TASK on r²SCAN geometries predicts that 4H-SiC (P63mc) with O on 2.78% of the Si sites (1.3×10²¹ cm⁻³) (periodic array of neutral dopants, site beside 4 C (hexagonal), at the undoped r2SCAN lattice, site symmetry m, no spin-orbit coupling) (remark: not checked against measurements; another form is close in energy, and other methods may prefer it) has an O contribution to the conduction band minimum of 1.7 % and a CBM exchange splitting ΔEex (minority − majority) of 0.039 eV.
r²SCAN predicts that BP (space group F-43m) doped with O to 1.3×10²¹ cm⁻³ (3.12% substitution of P) (non-SOC calculation, ordered array of charge-neutral dopants, undoped r2SCAN cell parameters, dopant point group 3m) (remark: not checked against measurements) has an O contribution to the conduction band minimum of 1.7 % and a CBM exchange splitting ΔEex (minority − majority) of -0.124 eV.